DFT results

1. FeMn₃Ni₃ (#160), +1.6% uniaxial strain along [0001]: v2-sregTM density of states within about 0.2 eV of the Fermi level 1.540 states/eV per atom
2. NiAgPd₂In₂ (#156), -2% biaxial strain in the (11-20) plane: optB86b-vdW density of states within about 0.2 eV of the Fermi level 0.433 states/eV per atom
3. Mg₂CoSn (#194), +1% biaxial strain in the (0001) plane: r2SCAN density of states within about 0.2 eV of the Fermi level 0.591 states/eV per atom, energy relative to the unstrained cell 2.741 meV/atom, mean in-plane stress, positive in tension 2.148 GPa
4. BaPdIrSi₂ (#119): PBEsol density of states within about 0.2 eV of the Fermi level 0.595 states/eV per atom
5. Hf₂TaSi₂Ge (#65): LDA density of states within about 0.2 eV of the Fermi level 0.482 states/eV per atom
6. V₇Mo (#123), on the lattice of Nb7Mo: r2SCAN density of states within about 0.2 eV of the Fermi level 2.102 states/eV per atom
7. Mo₂ReSSe₅ (#8): vdW-DF density of states within about 0.2 eV of the Fermi level 0.579 states/eV per atom
8. TaNi₂B₄ (#71): SOGGA density of states within about 0.2 eV of the Fermi level 0.386 states/eV per atom
9. Zr₅Te₄ (#87), -1.5% biaxial strain in the (001) plane: PBEsol density of states within about 0.2 eV of the Fermi level 0.572 states/eV per atom, energy relative to the unstrained cell 5.184 meV/atom, mean in-plane stress, positive in tension -2.124 GPa
10. Gd₂CuO₄ (#139): r2SCAN density of states within about 0.2 eV of the Fermi level 0.098 states/eV per atom, spin polarisation near the Fermi level -3.93 %, largest spin moment on one atom 6.746 μB
11. Mo₃Sb (#223), +3% biaxial strain in the (001) plane, other dimensions held: AM05 density of states within about 0.2 eV of the Fermi level 0.761 states/eV per atom
12. TaV₇ (#139), +1.5% shear strain between [001] and [100]: HSE06 density of states within about 0.2 eV of the Fermi level 1.257 states/eV per atom
13. Mn₂CoMg (#216): WC (remark: doubtful) density of states within about 0.2 eV of the Fermi level 1.047 states/eV per atom, mean Fermi velocity 1.483 10⁵ m/s, spin polarisation near the Fermi level 87.42 %, largest spin moment on one atom 2.692 μB
14. Mo₃NbW₂Ag₂ (#25), at 3 GPa: LDA density of states within about 0.2 eV of the Fermi level 0.945 states/eV per atom
15. ZrSe (#194): SOGGA density of states within about 0.2 eV of the Fermi level 0.343 states/eV per atom, mean Fermi velocity 3.917 10⁵ m/s, shear modulus (Hill average) 85.82 GPa, Young's modulus (Hill average) 212.4 GPa, elastic constant C11 193.0 GPa, elastic constant C12 92.47 GPa
16. UFe₂Ge₂ (#139): PBEsol (remark: doubtful) density of states within about 0.2 eV of the Fermi level 1.298 states/eV per atom
17. TiMoN2 (P63/mmc), +2.25% shear strain between [1-100] and [0001]: PBEsol density of states within about 0.2 eV of the Fermi level 0.410 states/eV per atom, energy relative to the unstrained cell 3.587 meV/atom, shear stress 5.288 GPa
18. Hg₂SnSiAs₄ (#121): SCAN density of states within about 0.2 eV of the Fermi level 0.112 states/eV per atom
19. Cu3In2Bi (Amm2), at 10 GPa: LAK density of states within about 0.2 eV of the Fermi level 0.302 states/eV per atom
20. VAu₃ (#194): PBEsol (remark: not the ground state) density of states within about 0.2 eV of the Fermi level 1.076 states/eV per atom, spin polarisation near the Fermi level 51.12 %, shear modulus (Hill average) 38.67 GPa, Young's modulus (Hill average) 107.6 GPa, elastic constant C11 207.4 GPa, elastic constant C12 152.6 GPa
21. IrAg₂CuAl₄ (#156), +1% biaxial strain in the (0001) plane: r2SCAN density of states within about 0.2 eV of the Fermi level 0.223 states/eV per atom, energy relative to the unstrained cell 2.174 meV/atom, mean in-plane stress, positive in tension 2.430 GPa
22. Hf₂NbSe₃Te₃ (#156), +1% biaxial strain in the (0001) plane: LAK density of states within about 0.2 eV of the Fermi level 0.426 states/eV per atom
23. Ba2SnPbO6 (P4/mmm): r2SCAN density of states within about 0.2 eV of the Fermi level 0.083 states/eV per atom
24. CdIr₂Ga₂ (#127): SCAN density of states within about 0.2 eV of the Fermi level 0.251 states/eV per atom